{"formula": "Mg₄Rh₂In₃", "sg": "C2/m, no. 12", "xc": "r2SCAN", "remark": "metallic, and in good metals electrons carry most of the heat", "B/G": 2.14, "longitudinal wave speed c_L [km s⁻¹]": 4.30, "transverse sound velocity [km s⁻¹]": 2.31, "average speed of sound [km s⁻¹]": 2.58, "Debye temperature θ_D [K]": 285, "lower limit of lattice thermal conductivity [W/m·K]": 0.68}
{"formula": "Zn₃BeS₄", "sg": "R3m, no. 160", "xc": "r2SCAN", "B/G": 2.07, "longitudinal wave speed c_L [km s⁻¹]": 5.97, "transverse sound velocity [km s⁻¹]": 3.24, "average speed of sound [km s⁻¹]": 3.61, "Debye temperature θ_D [K]": 408, "lower limit of lattice thermal conductivity [W/m·K]": 1.0}
{"formula": "Sc₂Co₃Si", "sg": "P6₃/mmc, no. 194", "xc": "r2SCAN", "remark": "metallic, and in good metals electrons carry most of the heat", "B/G": 2.10, "longitudinal wave speed c_L [km s⁻¹]": 6.16, "transverse sound velocity [km s⁻¹]": 3.33, "average speed of sound [km s⁻¹]": 3.71, "Debye temperature θ_D [K]": 460, "lower limit of lattice thermal conductivity [W/m·K]": 1.2}
{"formula": "CuMnGeS4", "sg": "Imma", "xc": "r2SCAN", "remark": "metallic, and in good metals electrons carry most of the heat", "B/G": 2.32, "longitudinal wave speed c_L [km s⁻¹]": 5.46, "transverse sound velocity [km s⁻¹]": 2.86, "average speed of sound [km s⁻¹]": 3.20, "Debye temperature θ_D [K]": 365, "lower limit of lattice thermal conductivity [W/m·K]": 0.92}
{"formula": "V₄NiGeC₂", "sg": "P6̄m2, no. 187", "xc": "r2SCAN", "remark": "metallic, and in good metals electrons carry most of the heat", "B/G": 2.10, "longitudinal wave speed c_L [km s⁻¹]": 7.26, "transverse sound velocity [km s⁻¹]": 3.92, "average speed of sound [km s⁻¹]": 4.37, "Debye temperature θ_D [K]": 581, "lower limit of lattice thermal conductivity [W/m·K]": 1.7}
{"formula": "Pt₂AgIn₂", "sg": "P4/mbm, no. 127", "xc": "r2SCAN", "remark": "metallic, and in good metals electrons carry most of the heat", "B/G": 3.98, "longitudinal wave speed c_L [km s⁻¹]": 3.73, "transverse sound velocity [km s⁻¹]": 1.62, "average speed of sound [km s⁻¹]": 1.83, "Debye temperature θ_D [K]": 206, "lower limit of lattice thermal conductivity [W/m·K]": 0.55}
{"formula": "Ag₃PO₄", "sg": "Pmn2₁, no. 31", "xc": "r2SCAN", "B/G": 7.72, "longitudinal wave speed c_L [km s⁻¹]": 3.53, "transverse sound velocity [km s⁻¹]": 1.17, "average speed of sound [km s⁻¹]": 1.33, "Debye temperature θ_D [K]": 166, "lower limit of lattice thermal conductivity [W/m·K]": 0.57}
{"formula": "Hf₃C₂Sb", "sg": "P6₃/mmc, no. 194", "xc": "r2SCAN", "remark": "metallic, and in good metals electrons carry most of the heat", "B/G": 1.87, "longitudinal wave speed c_L [km s⁻¹]": 4.98, "transverse sound velocity [km s⁻¹]": 2.78, "average speed of sound [km s⁻¹]": 3.10, "Debye temperature θ_D [K]": 368, "lower limit of lattice thermal conductivity [W/m·K]": 0.94}
{"formula": "La₂Mg₄RhPt", "sg": "Amm2, no. 38", "xc": "r2SCAN", "remark": "metallic, and in good metals electrons carry most of the heat", "B/G": 2.49, "longitudinal wave speed c_L [km s⁻¹]": 3.93, "transverse sound velocity [km s⁻¹]": 2.01, "average speed of sound [km s⁻¹]": 2.25, "Debye temperature θ_D [K]": 235, "lower limit of lattice thermal conductivity [W/m·K]": 0.54}
{"formula": "Y₂MnRh₃", "sg": "R3̄m, no. 166", "xc": "r2SCAN", "remark": "metallic, and in good metals electrons carry most of the heat", "B/G": 2.71, "longitudinal wave speed c_L [km s⁻¹]": 4.85, "transverse sound velocity [km s⁻¹]": 2.41, "average speed of sound [km s⁻¹]": 2.71, "Debye temperature θ_D [K]": 309, "lower limit of lattice thermal conductivity [W/m·K]": 0.79}
{"formula": "Be₃Fe₄Si₃O₁₂Se", "sg": "P2, no. 3", "xc": "r2SCAN+U", "B/G": 2.73, "longitudinal wave speed c_L [km s⁻¹]": 7.29, "transverse sound velocity [km s⁻¹]": 3.62, "average speed of sound [km s⁻¹]": 4.06, "Debye temperature θ_D [K]": 524, "lower limit of lattice thermal conductivity [W/m·K]": 1.5}
{"formula": "ZnAl₈", "sg": "I4/mmm, no. 139", "xc": "r2SCAN", "remark": "metallic, and in good metals electrons carry most of the heat", "B/G": 2.01, "longitudinal wave speed c_L [km s⁻¹]": 6.85, "transverse sound velocity [km s⁻¹]": 3.75, "average speed of sound [km s⁻¹]": 4.18, "Debye temperature θ_D [K]": 496, "lower limit of lattice thermal conductivity [W/m·K]": 1.3}
{"formula": "Y2ScAgO", "sg": "P4/mmm", "xc": "r2SCAN", "remark": "metallic, and in good metals electrons carry most of the heat", "B/G": 1.74, "longitudinal wave speed c_L [km s⁻¹]": 5.27, "transverse sound velocity [km s⁻¹]": 3.01, "average speed of sound [km s⁻¹]": 3.34, "Debye temperature θ_D [K]": 367, "lower limit of lattice thermal conductivity [W/m·K]": 0.86}
{"formula": "Ni₂₁Ga₂B₆", "sg": "Fm3̄m, no. 225", "xc": "r2SCAN", "remark": "metallic, and in good metals electrons carry most of the heat", "B/G": 2.63, "longitudinal wave speed c_L [km s⁻¹]": 6.51, "transverse sound velocity [km s⁻¹]": 3.27, "average speed of sound [km s⁻¹]": 3.67, "Debye temperature θ_D [K]": 513, "lower limit of lattice thermal conductivity [W/m·K]": 1.6}
{"formula": "Hg₅Re₂O₁₀", "sg": "P2₁/c, no. 14", "xc": "r2SCAN+rVV10", "B/G": 3.18, "longitudinal wave speed c_L [km s⁻¹]": 2.63, "transverse sound velocity [km s⁻¹]": 1.24, "average speed of sound [km s⁻¹]": 1.40, "Debye temperature θ_D [K]": 161, "lower limit of lattice thermal conductivity [W/m·K]": 0.43}
{"formula": "Ag₃SnSe₄", "sg": "I4̄2m, no. 121", "xc": "r2SCAN+rVV10", "remark": "metallic, and in good metals electrons carry most of the heat", "B/G": 6.17, "longitudinal wave speed c_L [km s⁻¹]": 3.38, "transverse sound velocity [km s⁻¹]": 1.23, "average speed of sound [km s⁻¹]": 1.40, "Debye temperature θ_D [K]": 140, "lower limit of lattice thermal conductivity [W/m·K]": 0.36}
{"formula": "NdSe₂", "sg": "P4/nmm, no. 129", "xc": "r2SCAN", "remark": "metallic, and in good metals electrons carry most of the heat", "B/G": 2.09, "longitudinal wave speed c_L [km s⁻¹]": 4.34, "transverse sound velocity [km s⁻¹]": 2.34, "average speed of sound [km s⁻¹]": 2.62, "Debye temperature θ_D [K]": 267, "lower limit of lattice thermal conductivity [W/m·K]": 0.59}
{"formula": "Y₂Co₂In", "sg": "Immm, no. 71", "xc": "r2SCAN", "remark": "metallic, and in good metals electrons carry most of the heat", "B/G": 2.01, "longitudinal wave speed c_L [km s⁻¹]": 4.23, "transverse sound velocity [km s⁻¹]": 2.32, "average speed of sound [km s⁻¹]": 2.58, "Debye temperature θ_D [K]": 280, "lower limit of lattice thermal conductivity [W/m·K]": 0.66}
{"formula": "La2Zn5Al3", "sg": "P-4m2", "xc": "r2SCAN", "remark": "metallic, and in good metals electrons carry most of the heat", "B/G": 1.73, "longitudinal wave speed c_L [km s⁻¹]": 4.85, "transverse sound velocity [km s⁻¹]": 2.77, "average speed of sound [km s⁻¹]": 3.08, "Debye temperature θ_D [K]": 338, "lower limit of lattice thermal conductivity [W/m·K]": 0.79}
{"formula": "Cs₂GeS₄", "sg": "C2/m, no. 12", "xc": "r2SCAN+rVV10", "B/G": 2.00, "longitudinal wave speed c_L [km s⁻¹]": 2.96, "transverse sound velocity [km s⁻¹]": 1.62, "average speed of sound [km s⁻¹]": 1.81, "Debye temperature θ_D [K]": 170, "lower limit of lattice thermal conductivity [W/m·K]": 0.34}
{"formula": "half-Heusler LaPtBi", "xc": "r2SCAN+rVV10", "B/G": 2.42, "longitudinal wave speed c_L [km s⁻¹]": 3.55, "transverse sound velocity [km s⁻¹]": 1.83, "average speed of sound [km s⁻¹]": 2.05, "Debye temperature θ_D [K]": 203, "lower limit of lattice thermal conductivity [W/m·K]": 0.44}
{"formula": "ordered YAgTe₁.₅Se₀.₅", "sg": "Cm, no. 8", "xc": "r2SCAN+rVV10", "B/G": 2.09, "longitudinal wave speed c_L [km s⁻¹]": 3.61, "transverse sound velocity [km s⁻¹]": 1.95, "average speed of sound [km s⁻¹]": 2.18, "Debye temperature θ_D [K]": 214, "lower limit of lattice thermal conductivity [W/m·K]": 0.45}
{"formula": "ScFe₂CP", "sg": "Cmcm, no. 63", "xc": "r2SCAN", "remark": "metallic, and in good metals electrons carry most of the heat", "B/G": 1.66, "longitudinal wave speed c_L [km s⁻¹]": 6.94, "transverse sound velocity [km s⁻¹]": 4.01, "average speed of sound [km s⁻¹]": 4.45, "Debye temperature θ_D [K]": 577, "lower limit of lattice thermal conductivity [W/m·K]": 1.6}
{"formula": "C₂₆H₂₀N₂O₈", "sg": "P1̄, no. 2", "xc": "r2SCAN+rVV10", "B/G": 3.22, "longitudinal wave speed c_L [km s⁻¹]": 3.75, "transverse sound velocity [km s⁻¹]": 1.76, "average speed of sound [km s⁻¹]": 1.98, "Debye temperature θ_D [K]": 281, "lower limit of lattice thermal conductivity [W/m·K]": 0.92}